DFT results

Compound & System & Method & Remark & Gain of s electrons in the atom's sphere (relative to the same atom without the defect) \\
\hline
amorphous mixed oxide of indium, gallium and zinc in the atomic proportions 2:1:3 & In atom (with a share of the trapped electrons; neighbours O at 2.17, 2.31, 2.37 and 2.47 Å; nearest metal Zn at 3.21 Å; 1.79 Å from the defect) at an O vacancy with one H 2.6 Å away (charge -1; as H on metal; the missing O was bonded to 3 In and 1 Zn; the metals nearest to the vacant site are In at 1.8 Å, Zn at 2.3 Å, In at 2.3 Å, In at 2.6 Å and Zn at 2.8 Å) & r²SCAN & a learned potential made the glass; it may ionize in a larger cell; metals trap two of the electrons, and in HSE06 such forms are almost never as stable as charge +1 & 0.21 \\
amorphous indium zinc oxide with an atomic In:Zn ratio of 2:1 & In atom (with a share of the trapped electrons; neighbours O at 2.13, 2.15 and 2.24 Å; nearest metal Zn at 3.20 Å; 1.56 Å from the defect) at an O vacancy (charge 0; the missing O was bonded to 3 In; nearest metals In at 1.6 Å, In at 2.0 Å, In at 2.4 Å, Zn at 3.1 Å and In at 3.5 Å) & r²SCAN & a learned potential made the glass & 0.17 \\
amorphous gallium zinc oxide with an atomic Ga:Zn ratio of 2:1 & Zn atom (with a share of the trapped electrons; neighbours O at 1.98, 2.08 and 2.16 Å; H at 2.02 Å; nearest metal Ga at 2.60 Å; 1.64 Å from the defect) at an O vacancy with one H 2.0 Å away (charge -1; as H on metal; the missing O was bonded to 2 Ga and 2 Zn; the metals nearest to the vacant site are Ga at 1.5 Å, Zn at 1.6 Å, Ga at 2.0 Å, Zn at 2.7 Å and Zn at 2.8 Å) & r²SCAN & a learned potential made the glass; metals trap two of the electrons & 0.06 \\
amorphous indium gallium oxide with an atomic In:Ga ratio of 1:5 & Ga atom (with a share of the trapped electrons; neighbours O at 1.89, 1.92 and 2.09 Å; nearest metal In at 2.66 Å; 2.71 Å from the defect) at interstitial H (charge -1; as a hydroxyl; nearest metals Ga at 2.5 Å, In at 2.7 Å, Ga at 2.7 Å, Ga at 2.9 Å and Ga at 2.9 Å) & r²SCAN & a learned potential made the glass; metals trap two of the electrons, and in HSE06 such forms are almost never as stable as charge +1 & 0.10 \\
amorphous mixed oxide of indium, gallium and zinc in the atomic proportions 2:3:1 & In atom (with a share of the trapped electrons; neighbours O at 2.12, 2.23, 2.36 and 2.37 Å; nearest metal Zn at 2.66 Å; 3.88 Å from the defect) at an O vacancy with one H 6.0 Å away (charge -1; as H on metal; the missing O was bonded to 1 In and 2 Ga; the metals nearest to the vacant site are In at 2.0 Å, Zn at 2.3 Å, Ga at 2.5 Å, Ga at 3.0 Å and In at 3.1 Å) & r²SCAN & a learned potential made the glass; it may ionize in a larger cell; metals trap two of the electrons, and in HSE06 such forms are almost never as stable as charge +1 & 0.24 \\
amorphous gallium zinc oxide with an atomic Ga:Zn ratio of 1:2 & Zn atom (with a share of the trapped electrons; neighbours O at 1.95, 1.96 and 2.07 Å; nearest metal Zn at 2.45 Å; 1.98 Å from the defect) at an O vacancy holding one H (charge -1; as H on metal; the missing O was bonded to 1 Ga and 3 Zn; nearest metals Zn at 1.7 Å, Ga at 1.9 Å, Zn at 1.9 Å, Zn at 2.0 Å and Zn at 3.5 Å) & r²SCAN & a learned potential made the glass; it may ionize in a larger cell; metals trap two of the electrons, and in HSE06 such forms are almost never as stable as charge +1 & 0.08 \\
amorphous indium gallium oxide with an atomic In:Ga ratio of 2:1 & In atom (with a share of the trapped electrons; neighbours O at 2.22, 2.26, 2.28 and 2.49 Å; nearest metal Ga at 2.80 Å; 2.67 Å from the defect) at interstitial H (charge -1; as a hydroxyl; nearest metals Ga at 2.5 Å, In at 2.7 Å, In at 2.8 Å, In at 3.0 Å and In at 3.1 Å) & r²SCAN & a learned potential made the glass; it may ionize in a larger cell; metals trap two of the electrons, and in HSE06 such forms are almost never as stable as charge +1; includes a lasting rearrangement of the glass & 0.17 \\
amorphous gallium zinc oxide with an atomic Ga:Zn ratio of 5:1 & Zn atom (with a share of the trapped electrons; neighbours O at 1.93, 2.00 and 2.12 Å; nearest metal Ga at 2.58 Å; 1.67 Å from the defect) at an O vacancy with one H 2.4 Å away (charge -1; as H on metal; the missing O was bonded to 2 Ga and 1 Zn; the metals nearest to the vacant site are Ga at 1.5 Å, Zn at 1.7 Å, Ga at 2.1 Å, Ga at 2.6 Å and Ga at 2.9 Å) & r²SCAN & a learned potential made the glass; metals trap two of the electrons & 0.06 \\